First-principles data

formula, space group, case, method, remark, result, experiment
BN, -, "Br migration by the interstitial mechanism, zinc-blende, charge -1", RPA+ on r2SCAN's orbitals, this method missed its lab check, migration energy Em for 3D transport 4.03 eV, -
Y3Au2Al, P4/mmm, "(001) surface, ending in Y over Al and, on the other side, ending in Au over Y", r2SCAN, -, surface energy averaged over both terminations 1.41 J/m²; average tensile surface stress (τ11 + τ22)/2 0.8 N/m, -
GeSe1.5S0.5, I-42d, random alloy, r2SCAN+rVV10, -, cell volume per atom 26.1 Å³ per atom, -
BaSn3O4 (21-30) surface, P-62c, "top layer Sn, then Sn, SnO2 (out of Sn2O2) and 2 O, from the bulk band edges", r2SCAN, -, EA 2.92 eV, -
monoclinic AgSbS2, C2/c, -, r2SCAN, -, theoretical Eg (direct) 1.76 eV; theoretical band gap including spin-orbit coupling 1.57 eV, band gap 1.7 eV (miargyrite)
Mg2SnGeN4, Pmn21, Sn vacancy, r2SCAN with HSE06 band edges, further charges may be stable, number of unpaired electrons (q = -2) 2, -
BaSe3, P-421m, "arsenic dopant on a selenium site, 2c site (0, 0.5, 0.17)", HSE06, -, charge-state transition level (0/+1) referenced to the VBM 0.48 eV; charge-state transition level (0/+1) under the CBM 1.44 eV; charge-state transition level (-1/0) referenced to the VBM 0.94 eV; charge-state transition level (-1/0) under the CBM 0.97 eV, -
Gd2Cu(SO4)2(TeO3)2, P-1, "(011) surface, ending in half a plane of O over O, half a plane of S, O, half a plane of O and Gd", r2SCAN, -, surface energy 0.49 J/m², -
Na3AgO2, Ibam, "native oxygen interstitial, growth conditions giving the lowest defect formation energy", r2SCAN with HSE06 band edges, further charges may be stable, formation energy in the 0 charge state with the Fermi level at the valence band maximum 1.69 eV; formation energy in the -1 charge state with the Fermi level at the valence band maximum 2.63 eV; formation energy in the -2 charge state with the Fermi level at the valence band maximum 5.11 eV, -
Bi10O12(SeO4)3, C2, "oxygen vacancy defect, 4c site (0.22, 0.28, 0.31), in equilibrium with the host's decomposition products", r2SCAN with HSE06 band edges, -, formation energy with the Fermi level at midgap 1.65 eV, -
Mg6GaGe2 (013) surface, Immm, "top layer 3 Mg, then GaGe2", r2SCAN, -, surface energy 0.69 J/m², -
Sr2PdZn3Ga4 (112) surface, P-4m2, "top layer ZnGa, then Sr2PdZnGa2", r2SCAN, -, "shift of the outer Zn atoms toward the vacuum, relative to the slab midplane -0.29 angstrom; shift of the outer Ga atoms toward the vacuum, relative to the slab midplane -0.15 angstrom", -